{"compound": "TlAg2S2", "space_group": "I4/mmm", "method": "r²SCAN, for the best-conducting or the mean polarisation", "first plasmon energy E_p (best-conducting or mean polarisation) [eV]": 1.26}
{"compound": "SrMg4", "space_group": "I4/mmm", "method": "r²SCAN, for the best-conducting or the mean polarisation", "first plasmon energy E_p (best-conducting or mean polarisation) [eV]": 9.75}
{"compound": "Y4Se5", "space_group": "I4/m", "method": "r²SCAN, for the best-conducting or the mean polarisation", "first plasmon energy E_p (best-conducting or mean polarisation) [eV]": 1.79}
{"compound": "SrSb2", "space_group": "Fd-3m", "system": "wavelength: 532, thickness: 10", "method": "PBEsol, for the best-conducting or the mean polarisation", "first plasmon energy E_p (best-conducting or mean polarisation) [eV]": 12.58}
{"compound": "Ti2Nb3", "space_group": "I4/mmm", "method": "r²SCAN, for the best-conducting or the mean polarisation", "first plasmon energy E_p (best-conducting or mean polarisation) [eV]": 10.44}
{"compound": "Ba2CaGa6", "space_group": "P6/mmm", "method": "r²SCAN, for the best-conducting or the mean polarisation", "remark": "above a zero of ε1 at 0.55 eV that is too damped to count", "first plasmon energy E_p (best-conducting or mean polarisation) [eV]": 10.97}
{"compound": "Lu5Zn2N5", "space_group": "I4/mmm", "method": "r²SCAN+rVV10, for the best-conducting or the mean polarisation", "first plasmon energy E_p (best-conducting or mean polarisation) [eV]": 17.06}
{"compound": "TiTaO4", "space_group": "Cmmm", "method": "r²SCAN+rVV10, for the best-conducting or the mean polarisation", "first plasmon energy E_p (best-conducting or mean polarisation) [eV]": 1.55}